| Compound | System | Theory | Remark | C_Q (e²qQ/h) of ⁷¹Ga [MHz] |
|---|---|---|---|---|
| low-density amorphous InGaZnO$_4$ (5.53 g/cm³) | Ga atom (bonded to 4 O; 3.52 Å from the defect) at an O vacancy (charge 0; the missing O was bonded to 1 In and 2 Ga; nearest metals Ga at 1.6 Å, In at 1.7 Å, Ga at 2.5 Å, Zn at 3.0 Å and Ga at 3.5 Å) | HSE06 on r2SCAN geometries | such values missed their lab check; a learned potential made the glass | 12.2 |